Calculated properties

Crystal  Symmetry  Functional  Result
TiNiPt3  Cm  EAM (force field)  Hill-averaged shear modulus G<sub>H</sub> 62.04 GPa; VRH-averaged elastic modulus E 171.2 GPa; highest phonon frequency at q = 0 for the cell used in the calculation 261.8 1/cm; energy of mixing ΔE<sub>mix</sub> (reference states: TiNi<sub>4</sub> and TiPt<sub>4</sub>, both in space group I4/m) -82.17 meV per atom; Poisson's ratio (Hill) 0.379; polycrystalline longitudinal elastic wave velocity v<sub>l</sub> 4.480 km s⁻¹
Mo<sub>3</sub>Nb  Fm-3m, no. 225  PET-OMat-S (machine-learned potential)  Hill-averaged shear modulus G<sub>H</sub> 92.25 GPa; VRH-averaged elastic modulus E 244.2 GPa; elastic tensor component C<sub>11</sub> 401.8 GPa; elastic tensor component C<sub>12</sub> 144.8 GPa; elastic tensor component C<sub>44</sub> 73.72 GPa; Poisson's ratio (Hill) 0.323
Pb<sub>3</sub>S<sub>4</sub>Se<sub>2</sub>Sn<sub>3</sub>  P3m1, no. 156  GGA-PBEsol  Hill-averaged shear modulus G<sub>H</sub> 32.09 GPa; VRH-averaged elastic modulus E 81.33 GPa; elastic tensor component C<sub>11</sub> 99.10 GPa; elastic tensor component C<sub>12</sub> 30.06 GPa; elastic tensor component C<sub>13</sub> 45.61 GPa; elastic tensor component C<sub>33</sub> 83.38 GPa
In3AlAs3Sb  R3m  GGA-PBEsol  Hill-averaged shear modulus G<sub>H</sub> 25.99 GPa; VRH-averaged elastic modulus E 67.22 GPa; elastic tensor component C<sub>11</sub> 92.16 GPa; elastic tensor component C<sub>12</sub> 36.94 GPa; elastic tensor component C<sub>13</sub> 31.65 GPa; elastic tensor component C<sub>33</sub> 103.2 GPa